HSE06 run on diamond cubic Si, substitutional Ta atom, charge -1, spin 1, about Td symmetry, nucleus: Si with 4 Si at 2.36 Å, 6.67 Å from the atom with the most spin, mean of 12 alike (remark: the isotropic part lacks core polarization) finished: ²⁹Si principal hyperfine coupling constant (smallest in magnitude) = -1.19 MHz, middle principal silicon-29 HFC value by magnitude = -1.24 MHz, ²⁹Si HF tensor principal value A_ii (largest in magnitude) = -1.37 MHz